First-principles data

CuInZrTe₃ in P2₁/m, #11 by r2SCAN+rVV10 -> bulk modulus (K) 32.1 GPa